r2SCAN+rVV10 predicts that the (001) facet of SrPbO₂ (P2₁/m, No. 11) has a semilocal EA of 2.45 eV and a VBM depth below vacuum (semi-local functional) of 4.94 eV.
r2SCAN+rVV10 gives the (101) facet of Ag₃AsTe₂S₂ (C2, No. 5) a semilocal EA of 4.70 eV and a VBM depth below vacuum (semi-local functional) of 5.33 eV.
r2SCAN+rVV10 gives the (001) facet of Sm₂Ti₂O₅S₂ (I4/mmm, No. 139) (remark: 4f levels left out) a semilocal EA of 5.27 eV and a VBM depth below vacuum (semi-local functional) of 6.44 eV.
r2SCAN+rVV10 gives the (100) surface of Au2SnSe2S (Cmc21) (remark: the crystal distorts in a learned potential) a semilocal EA of 5.01 eV and a VBM depth below vacuum (semi-local functional) of 5.10 eV.
r2SCAN+rVV10 predicts that the (0001) facet of nickel(II) hexachlorostannate(IV) (P3̄1c, No. 163) has a semilocal EA of 4.92 eV and a VBM depth below vacuum (semi-local functional) of 7.70 eV.
DFT (r2SCAN) gives the (011̄1) facet of Ba₃Sc₂WO₉ (P3̄m1, No. 164) (remark: from the mean of two faces 2.1 eV apart; about 1.2 eV more on a face of like energy) a semilocal EA of 1.99 eV and a VBM depth below vacuum (semi-local functional) of 4.90 eV.
r2SCAN+rVV10 gives the (11-20) surface of CuPt-ordered Ga2AsP (R3m) a semilocal EA of 3.72 eV and a VBM depth below vacuum (semi-local functional) of 5.22 eV.
r2SCAN+rVV10 gives the (010) facet of MgHg₂Te₃ (Cc, No. 9) a semilocal EA of 4.56 eV and a VBM depth below vacuum (semi-local functional) of 5.35 eV.